First-principles data

Task: estimate the HSE06 on r²SCAN geometries result for an O atom (bonded to 1 In, 1 Ga and 2 Zn; 2.47 Å from the defect) at an O vacancy (charge +2; the missing O was bonded to 3 In and 1 Zn; nearest metals In at 2.1 Å, Zn at 2.2 Å, In at 2.4 Å, In at 2.9 Å and Ga at 3.0 Å) in amorphous InGaZnO$_{4}$ (a-InGaZnO$_{4}$) (remark: such values missed their lab check; a learned potential made the glass).
Answer: C_Q (e²qQ/h) of ¹⁷O 2.28 MHz